Computed values

When VAs (Pnma) is measured, the density is 6.28 g/cm³. Calculations on VAs (space group P63/mmc, #194) with DFT-r2SCAN yield a ρ of 6.39 g/cm³, a ΔE vs. competing phases of -101 meV atom⁻¹, a cohesive energy (E_coh) of 4.43 eV per atom and a Fermi-level density of states of 0.29 per eV per atom. With DFT-r2SCAN, we obtain for B36O5 (space group Cm, #8) a magnetic moment of 0.00 Bohr magnetons per atom.